| Crystal | Case | Method | Remark | Energy of segregation from the most favourable site in bulk RuAl (negative if exothermic) [eV] |
|---|---|---|---|---|
| interstitial C atom at the asymmetrical (3 $\bar{4}$ 0)/(2 $\bar{1}$1 10) boundary of a Σ75 (52.2°) bicrystal of CsCl-type RuAl | site ranked 16 of 125 from the most stable by a learned potential, 0.75 solute atoms per nm² | RPBE | not checked against measurements | -0.45 |